Crystal & Case & Functional & Remark & Result \\
\hline
bilayer of H-MoSeTe (Se-Mo-Te from the bottom) on H-MoSeTe (Te-Mo-Se from the bottom) with its upper layer shifted 7/12 of the cell's long diagonal from AbA AcA stacking & sites lettered from the bottom, anions in capitals, AbA BaB is at 1/3 & r²SCAN+rVV10 & not checked against measurements & energy relative to AbA BaB stacking 17.02 meV per unit cell; interlayer spacing between the facing atomic planes 3.261 Å \\
amorphous indium-gallium oxide (1:1 In:Ga) & In atom (neighbours O at 2.01, 2.07, 2.13, 2.15 and 2.30 Å; nearest metal Ga at 3.03 Å; 2.38 Å from the defect) at an O vacancy (charge +2; the missing O was bonded to 3 In and 1 Ga; nearest metals In at 2.4 Å, In at 2.5 Å, Ga at 2.7 Å, In at 2.7 Å and Ga at 3.2 Å) & HSE06 ΔSCF on r²SCAN geometries & not checked against measurements; a learned potential made the glass; the structure isn't a minimum in HSE06; without the cell's charged background, about 0.2 eV higher per unit of positive charge & core-level In 3d binding-energy shift (relative to its element's mean in the defect-free film) 0.21 eV \\